Computed values

* 4H-SiC in P6<sub>3</sub>mc, no. 186, Zn<sub>C</sub>, lattice site of multiplicity 2 and Wyckoff letter b, bonded to 4 Si, bond lengths averaging 1.88 Å: r2SCAN with HSE06 band edges (remark: an unsure finite-size correction; the host's gap may be too narrow) transition level above valence band (+3/+2) 0.63 eV, transition level below conduction band (+3/+2) 2.51 eV
* WSi<sub>2</sub> in I4/mmm, no. 139, Au<sub>i</sub> migration: optB86b-vdW on r2SCAN geometries (remark: not checked against measurements; may not be converged with the cell's size) solution energy at the highest saddle (against bulk Au) 7.57 eV
* non-crystalline In-Zn oxide of metal composition In:Zn = 2:1, O atom (neighbours In at 2.16 Å (which has 4 O), In at 2.23 Å (6 O), In at 2.32 Å (6 O), In at 2.34 Å (6 O); 4.51 Å from the defect) at an O vacancy holding one H (charge 0; as H on metal; the missing O was bonded to 4 In; nearest metals In at 2.0 Å, In at 2.2 Å, In at 2.2 Å, In at 2.7 Å and Zn at 3.6 Å): LAK on r2SCAN geometries (remark: not checked against measurements; a learned potential made the glass; it may ionize in a larger cell; this form is never the stable one in HSE06) isotropic ¹⁷O hyperfine coupling -62.6 MHz, principal ¹⁷O hyperfine value (smallest in size) -49.8 MHz, principal ¹⁷O hyperfine value (middle in size) -50.2 MHz, principal ¹⁷O hyperfine value (largest in size) -87.8 MHz
* one Mn atom on free-standing graphene with a four-atom hole (one C and its three neighbours) whose 6 rim atoms each carry one H, where it lands: r2SCAN+rVV10 (remark: this method missed its lab check) distance from the sheet's mid-plane 1.66 Å